HfPt$_7$(100) surface (space group I4/mmm), 7.9 Å thin film
functional: r²SCAN
calculated band gap: 0.00 eV

WRuGe$_2$ (space group Fm-3m)
functional: r2SCAN+D3(BJ)-ATM
calculated band gap: 0.00 eV

K2NaCdF6 (space group I4/m), (100) surface, 12.0 Å film
functional: r2SCAN+SOC
calculated band gap: 0.00 eV

Ni$_2$AlP(010) surface (space group P2$_1$/c), 10.9 Å thin film
functional: HSE
calculated band gap: 0.00 eV

Fr$_2$NbSeBr$_5$(100) surface (space group I4mm), 7.6 Å thin film
functional: HSE12
calculated band gap: 2.97 eV

AgRh$_3$Pt$_5$ (space group Fmm2)
functional: HSE
calculated band gap: 0.00 eV

Na$_2$CdBr$_4$ (space group Cmmm)
functional: WC
calculated band gap: 3.15 eV

Sc$_4$O(110) surface (space group Cmce), 5.6 Å thin film
functional: EV93
calculated band gap: 0.00 eV

Zr6N5O (space group C2/m), (010) surface, 14.5 Å film
functional: BLYP
calculated band gap: 0.00 eV

HfMoO$_4$(100) surface (space group Cmmm), 10.0 Å thin film
functional: HSE
calculated band gap: 0.00 eV

ScZrTi$_2$P$_2$ (space group I4mm)
functional: HSE12s
calculated band gap: 0.00 eV

La$_4$HfAs$_5$ (space group I4)
functional: HSE
calculated band gap: 0.00 eV